With rev-vdW-DF2, we obtain for a two-dimensional crystal of ordered Zr0.75Ti0.25Se0.5Te1.5 (P2/m, #10) (1 layer) a D(E) averaged from about 0.2 eV below to about 0.2 eV above EF of 0.331 states/eV per atom.
With SCAN+rVV10, we obtain for the (100) surface of IrB (Pnma) (11.5 Å film) a D(E) averaged from about 0.2 eV below to about 0.2 eV above EF of 0.119 states/eV per atom.
With PBEsol, we obtain for a (110)-oriented surface of IrLa2Pd (Fm-3m, #225) (7.6 Å film) (remark: doubtful) a D(E) averaged from about 0.2 eV below to about 0.2 eV above EF of 0.583 states/eV per atom.
Calculations on a (110)-oriented surface of Ir4Ru (I4/m, #87) (12.8 Å film) with SCAN+rVV10 yield a D(E) averaged from about 0.2 eV below to about 0.2 eV above EF of 0.990 states/eV per atom.
With HSE03, we obtain for a (001)-oriented surface of O2Ru (C2/m, #12) (10.8 Å film) a D(E) averaged from about 0.2 eV below to about 0.2 eV above EF of 0.339 states/eV per atom.
With r²SCAN+SOC, we obtain for a (100)-oriented surface of AsCuSe (Pnma, #62) (17.4 Å film) a D(E) averaged from about 0.2 eV below to about 0.2 eV above EF of 0.082 states/eV per atom.
With LDA, we obtain for a (100)-oriented film of Au2BaInSn (about 9 Å thick, with Pt for the outermost Au) (remark: doubtful) a D(E) averaged from about 0.2 eV below to about 0.2 eV above EF of 0.661 states/eV per atom.
With r2SCAN, we obtain for the (110) surface of Y5PdIn4 (P4/mmm) (9.9 Å film) a D(E) averaged from about 0.2 eV below to about 0.2 eV above EF of 0.676 states/eV per atom.